{"formula": "Ru2IrNi2Al5", "sg": "#99", "case": "+3% [100] uniaxial strain, lateral dimensions fixed", "xc": "r2SCAN", "average distance from each atom to its closest neighbor [Å]": 2.547, "shortest Al–neighbor distance in the first coordination shell [Å]": 2.509, "d_max from Al to its first coordination shell [Å]": 3.063}
{"formula": "WTiSe3Te", "sg": "#156", "case": "(0001) plane strained biaxially by -4.5%, remaining dimensions unchanged", "xc": "rVV10", "average distance from each atom to its closest neighbor [Å]": 2.615, "shortest Te–neighbor distance in the first coordination shell [Å]": 2.794, "d_max from Te to its first coordination shell [Å]": 2.806}
{"formula": "CaMn2P2", "sg": "#164", "case": "+1.5% [0001] uniaxial strain, lateral dimensions fixed", "xc": "r2SCAN", "average distance from each atom to its closest neighbor [Å]": 2.476, "shortest Mn–neighbor distance in the first coordination shell [Å]": 2.360, "d_max from Mn to its first coordination shell [Å]": 2.362}
{"formula": "Zr2PdZn3In2", "sg": "#115", "case": "with the lattice vectors of Zr2PdCu3In2", "xc": "r2SCAN", "average distance from each atom to its closest neighbor [Å]": 2.764, "⟨dNN⟩ (Zn site, 8-fold coordination) [Å]": 2.790}
{"formula": "V2Co", "sg": "#140", "case": "with the lattice vectors of Ta2Co", "xc": "r2SCAN", "average distance from each atom to its closest neighbor [Å]": 2.558, "⟨dNN⟩ (V site, 15-fold coordination) [Å]": 2.970}
{"formula": "BaAgZn2", "sg": "#225", "case": "with the lattice vectors of BaMgZn2", "xc": "r2SCAN", "average distance from each atom to its closest neighbor [Å]": 3.220, "⟨dNN⟩ (Ag site, 8-fold coordination) [Å]": 3.220}
{"formula": "GdScO2", "sg": "R-3m", "case": "on the lattice of LuScO2", "xc": "PBEsol", "average distance from each atom to its closest neighbor [Å]": 2.035, "⟨dNN⟩ (Gd site, 6-fold coordination) [Å]": 2.257}
{"formula": "CoB", "sg": "Cmcm", "case": "+1.12% shear strain between [010] and [100]", "xc": "r2SCAN", "average distance from each atom to its closest neighbor [Å]": 1.943, "shortest B–neighbor distance in the first coordination shell [Å]": 1.834, "d_max from B to its first coordination shell [Å]": 2.126}
{"formula": "Hf6PtAl2", "sg": "P-62m", "case": "-3% biaxial strain in the (11-20) plane, other dimensions held", "xc": "r2SCAN", "average distance from each atom to its closest neighbor [Å]": 2.775, "shortest Hf–neighbor distance in the first coordination shell [Å]": 2.658, "d_max from Hf to its first coordination shell [Å]": 3.238}
{"formula": "In2Ga3BP6", "sg": "#25", "case": "with the lattice vectors of In2Ga3BAs6", "xc": "r2SCAN", "average distance from each atom to its closest neighbor [Å]": 2.434, "⟨dNN⟩ (P site, 4-fold coordination) [Å]": 2.464}
{"formula": "RbCdP", "sg": "#194", "case": "with the lattice vectors of KCdP", "xc": "HSE06", "average distance from each atom to its closest neighbor [Å]": 2.888, "⟨dNN⟩ (Rb site, 12-fold coordination) [Å]": 3.580}
{"formula": "MnAu2Ga", "sg": "Fm-3m", "case": "on the lattice of MnCu2Ga", "xc": "r2SCAN", "average distance from each atom to its closest neighbor [Å]": 2.562, "⟨dNN⟩ (Au site, 8-fold coordination) [Å]": 2.562}
{"formula": "Ca4Bi2O", "sg": "#139", "case": "[001], [110] shear strain component = +4.5%", "xc": "HSE06", "average distance from each atom to its closest neighbor [Å]": 2.717, "shortest Ca–neighbor distance in the first coordination shell [Å]": 2.369, "d_max from Ca to its first coordination shell [Å]": 2.702}
{"formula": "SnSi9", "sg": "I-4", "case": "on the lattice of GeSi9", "xc": "r2SCAN", "average distance from each atom to its closest neighbor [Å]": 2.342, "⟨dNN⟩ (Sn site, 4-fold coordination) [Å]": 2.535}
{"formula": "WMoN", "sg": "#129", "case": "with the lattice vectors of VMoN", "xc": "r2SCAN", "average distance from each atom to its closest neighbor [Å]": 2.109, "⟨dNN⟩ (W site, 5-fold coordination) [Å]": 2.110}
{"formula": "In4SSeTe4", "sg": "#6", "case": "with the lattice vectors of Sb4SSeTe4", "xc": "r²SCAN+D3(BJ)", "average distance from each atom to its closest neighbor [Å]": 2.748, "⟨dNN⟩ (In site, 6-fold coordination) [Å]": 2.986}
{"formula": "cubic tin(IV) oxide", "sg": "#205", "case": "+1% [111] uniaxial strain, lateral dimensions fixed", "xc": "HSE06", "average distance from each atom to its closest neighbor [Å]": 2.080, "shortest Sn–neighbor distance in the first coordination shell [Å]": 2.077, "d_max from Sn to its first coordination shell [Å]": 2.093}
{"formula": "K2NaInI4", "sg": "#10", "case": "+1.5% [010] uniaxial strain, lateral dimensions fixed", "xc": "r2SCAN", "average distance from each atom to its closest neighbor [Å]": 3.414, "shortest Na–neighbor distance in the first coordination shell [Å]": 3.331, "d_max from Na to its first coordination shell [Å]": 3.388}
{"formula": "LaYTl2S4", "sg": "P2/m", "case": "+2.4% biaxial strain in the (001) plane, other dimensions held", "xc": "r2SCAN", "average distance from each atom to its closest neighbor [Å]": 2.949, "shortest S–neighbor distance in the first coordination shell [Å]": 2.795, "d_max from S to its first coordination shell [Å]": 3.389}
{"formula": "SrSO4", "sg": "I41/amd", "case": "on the lattice of CaSO4", "xc": "r2SCAN", "average distance from each atom to its closest neighbor [Å]": 1.618, "⟨dNN⟩ (Sr site, 8-fold coordination) [Å]": 2.442}
{"formula": "HfNi2Si2", "sg": "#139", "case": "with the lattice vectors of TiNi2Si2", "xc": "r2SCAN", "average distance from each atom to its closest neighbor [Å]": 2.342, "⟨dNN⟩ (Hf site, 16-fold coordination) [Å]": 2.918}
{"formula": "Cs3FI2", "sg": "#164", "case": "with the lattice vectors of Cs3FBr2", "xc": "HSE06", "average distance from each atom to its closest neighbor [Å]": 3.382, "⟨dNN⟩ (I site, 6-fold coordination) [Å]": 3.669}
{"formula": "Y3AgO6", "sg": "P2/m", "case": "on the lattice of La3AgO6", "xc": "r2SCAN", "average distance from each atom to its closest neighbor [Å]": 2.165, "average distance from the Y site to its first coordination shell [Å]": 2.451}
{"formula": "MgZn2SSe2", "sg": "#156", "case": "with the lattice vectors of MgCd2SSe2", "xc": "r2SCAN", "average distance from each atom to its closest neighbor [Å]": 2.441, "⟨dNN⟩ (Zn site, 6-fold coordination) [Å]": 2.817}